| Crystal | Case | Method | Remark | Mean anion travel with respect to the cation sublattice [angstrom] | Mean effective charge of an anion over its switching displacement [e] |
|---|---|---|---|---|---|
| Sc-doped polar orthorhombic ZrO$_{2}$ (Pca2₁) with Sc on 12.5% of cation sites and charge-compensating vacancies on 3.12% of O sites | (001) film at -2% biaxial strain, one quasi-random Zr28Sc4O62 cell, uniform polarization reversal through the tetragonal structure | r2SCAN+rVV10 | the polar phase is strongly distorted | 0.389 | -2.07 |
| Ba-doped polar orthorhombic Hf$_{0.75}$Zr$_{0.25}$O$_{2}$ (Pca2₁) with Ba on 6.25% of cation sites and charge-compensating vacancies on 3.12% of O sites | stress-free, one quasi-random Hf23Zr7Ba2O62 cell, uniform polarization reversal with oxygen crossing the cation planes, through Pbcm | r2SCAN+rVV10 | - | 0.644 | -2.05 |